Simulation summary

formula, space group, case, functional, remark, result
cubic SrO (strontium oxide), "Fm-3m, cubic", "(210)-oriented surface, 16.2 Å slab cut with a step profile, in-plane cell lengths 5.16 and 11.54 Å, O lying 0.07 Å inward of the outermost atom", r²SCAN, may depend on the slab's thickness, Bader effective charge Q -1.55 e; minimum O-Sr distance 2.389 Å
hexagonal AlN (aluminum nitride), "P6_3mc, hexagonal", "(0001)-oriented surface, wurtzite, 19.9 Å thick slab, stepped cleavage in a 6.21 × 6.21 Å surface cell with a 60° cell angle, Al atom 0.61 Å beneath the topmost atom of one of the two surfaces", r²SCAN, may depend on the slab's thickness, Bader effective charge Q 2.41 e; minimum Al-N distance 1.786 Å
cubic ZrN (zirconium nitride), "Fm-3m, cubic", "(110)-oriented surface, 16.2 Å thick slab, stepped cut, 4.59 × 6.49 Å surface cell, topmost N atom", r²SCAN, r2SCAN probably overstates the clean faces' magnetism, Bader effective charge Q -1.84 e; minimum N-Zr distance 2.2 Å; site-resolved magnetic moment 0.01 μB
TaN, Fm-3m, "(110) surface, 15.5 Å slab, a cut that shares one atomic plane's atoms between the two sides, with N outermost on one side and Ta on the other, reconstructed in a cell of 3.11 × 8.79 Å, on the side cut with Ta outermost, for the Ta atom 0.50 Å below the outermost atom", r²SCAN, "in r2SCAN the structure is unstable, or nearly so, even before it's strained; may depend on the slab's thickness; r2SCAN probably overstates the clean faces' magnetism; the clean faces are a reconstruction, which may need heat to form; the slab may have begun to change phase, so it may depend on the thickness; the slab has begun to turn into another phase", Bader effective charge Q 0.48 e; minimum Ta-N distance 1.992 Å
Bi, R-3m, "(10-11) surface, A7 structure, 18.7 Å slab, with a stepped cut in a cell of 9.06 × 9.80 Å at 62°, on one of the slab's two faces, for the Bi atom 0.53 Å below the outermost atom", r²SCAN, may depend on the slab's thickness, Bader effective charge Q -0.01 e; shortest Bi-Bi interatomic distance 3.019 Å
ZrAl3, I4/mmm, "(101) surface, D023 structure, 15.6 Å slab, with a stepped cut in a cell of 8.00 × 9.06 Å at 77°, on one of the slab's two faces, for the outermost Al atom", r²SCAN, -, "q_Bader (lower of 2 distinct values) -0.37 e; Bader atomic charge (maximum of 2 unique values) -0.19 e; smaller of the 2 distinct shortest Al–Al distances 2.55 Å; nearest-neighbor Al–Al bond length, maximum of 2 distinct values 2.591 Å"
cubic TiRu, "Pm-3m, cubic", "(100)-oriented surface, 15.3 Å thick slab, stepped cut, 3.07 × 6.13 Å surface cell, topmost Ru atom", r²SCAN, r2SCAN probably overstates the clean faces' magnetism, Bader effective charge Q -1.11 e; minimum Ru-Ti distance 2.476 Å
BeTe, F-43m, "(111) surface, 19.6 Å slab, with a stepped cut in a cell of 8.01 × 8.01 Å at 60°, on one of the slab's two faces, for the outermost Be atom", r²SCAN, may depend on the slab's thickness, q_Bader (lower of 2 distinct values) 1.50 e; Bader atomic charge (maximum of 2 unique values) 1.53 e; minimum Be-Te distance 2.324 Å; shortest Be-Be interatomic distance 2.081 Å
cubic FeAl (iron monoaluminide), "Pm-3m, cubic", "(100)-oriented surface, cut across a 1.42 Å interplanar spacing, 17.0 Å slab with Fe and Al terminations on opposite faces, 5.68 × 5.68 Å reconstructed supercell, Fe-terminated surface, Al lying 1.73 Å under the outermost atom", r²SCAN, "a lower, probably false magnetic state was set aside", Bader effective charge Q 1.97 e; minimum Al-Fe distance 2.35 Å